First-principles data

Crystal, Space group, System, Theory, Remark, Highest Γ-point phonon frequency [cm⁻¹]
La1 Lu1 O8 V2, I4̄m2, -, CHGNet 0.3.0 (machine-learned potential), without LO-TO splitting, 838
Ba1 C2 Fe2, I4/mmm, (001) in-plane biaxial strain of -3%, HSE06, without LO-TO splitting, 624
Al2 Ga2 P3 Sb1, R3m, -, LDA, without LO-TO splitting, 444
Y5AlN6, Cmmm, -, r2SCAN, without LO-TO splitting, 601
Ag1 Br4 Cu2, I4̄, -, r2SCAN, without LO-TO splitting, 188
Au4 Hf1 Mn1, C2/m, -, SevenNet-l3i5 (machine-learned potential), without LO-TO splitting, 175
Bi3 Sb1 Se3 Te3, R3m, -, r2SCAN+D3(BJ), without LO-TO splitting, 179
Cu1 Ga1 Mg2 Te4, I4̄2m, -, r2SCAN, without LO-TO splitting, 276